3C-SiC(001) 2×1 covered by H, reaction NH2(g) + H* → NH3(g) (abstraction by a radical) at a surface Si atom, in-plane supercell area 1.52 nm² | RPBE//r2SCAN+rVV10 (remark: r2SCAN+rVV10 missed its lab check on barriers; a higher saddle may lie on the way) | transition-state energy (relative to the separated reactants): 0.06 eV | reverse barrier (from the adsorbed products): 1.25 eV
wurtzite GaN [P6_3mc], B(Ga)–V(N) center, overall spin moment 0 μB when the defect charge is +3, 1 μB when it is +2 | DFT (r2SCAN) (remark: one charge is never the lowest (negative U); this method missed its lab check) | transition level above valence band (+3/+2): 0.27 eV | transition level below conduction band (+3/+2): 2.10 eV
low-cristobalite SiO2(101) (single-silanol coverage: 4.9 nm⁻²), band of the C-C stretch of CH bonded to two C and Ru (mixed with the bend of CH bonded to two C and Ru; the higher in wavenumber of 2 such; 2 modes per cell) at the reacting site after the step O-H* + RuCpEt(CO)2 → O-Ru(C5H5)(CO)2* + C2H6, 1.6 nm² per periodic cell | rev-vdW-DF2 (remark: not checked against measurements; the product may have lower forms) | infrared intensity (per cell, field normal to the surface): 0.4 km/mol
C_Si near the SiO2/Si3N4 interface, site in the amorphous SiO2 film, 1.8 Å off interface 2, bonds to 1 nitrogen and 3 oxygen | TASK (remark: one site in one model; one charge is only metastable; includes a wider rearrangement of the stack; its depth differs with its charge; the same calculation in HSE06 missed its lab check) | transition level above valence band of amorphous Si3N4 (0/-1): 5.80 eV
Al/Ru-terminated RuAl(110) with adsorbed CH3C(CH2)OH | rev-vdW-DF2 (remark: this method missed its lab check on binding energies) | harmonic free energy of adsorption at 10 Pa (200 °C): -0.08 eV | harmonic free energy of adsorption at 10 Pa (300 °C): 0.21 eV | harmonic free energy of adsorption at 10 Pa (400 °C): 0.49 eV
lone cesium atom on a free-standing one-layer GaSe membrane with one missing Se atom in the top face | RPBE on r2SCAN+rVV10 geometries (remark: the same calculation in r2SCAN+rVV10 missed its lab check; may not be converged) | energy relative to the free atom (at the transition state for passing through): 2.77 eV | energy relative to an adatom on the pristine sheet (at the transition state for passing through): 3.69 eV
bare InAs(110), surface As atom (bonded to 3 In, and to Mo of the adsorbate; 0.4 Å below the adsorbate-free surface's top heavy atom) beside the adsorbed product of the step MoO2Cl2 → MoO2Cl* + Cl*, coverage 0.64 per nm² | PBEsol ΔSCF on r2SCAN+rVV10 geometries (remark: its lab check passed, but had no case like this; its calibration, in a metal, may not carry over; the product may have lower forms) | core-level As 3d5/2 binding energy (from the vacuum level of the adsorbate-free surface, calibrated to one measured line): 45.93 eV
a-InGaO (In:Ga = 3:1), O atom (of a hydroxyl; neighbours In at 2.19 Å (which has 6 O), In at 2.24 Å (6 O), In at 2.48 Å (6 O); H at 0.979 Å; 0.98 Å from the defect) at interstitial H (charge +1; as a hydroxyl; nearest metals In at 2.5 Å, In at 2.7 Å, In at 2.9 Å, In at 3.0 Å and In at 3.1 Å) | r2SCAN with a full core hole (remark: such values missed their lab check; a learned potential made the glass) | shift of the onset of the O K-edge absorption (relative to the same atom without the defect): 2.22 eV | shift of the centroid of the O K-edge absorption (relative to the same atom without the defect): 0.76 eV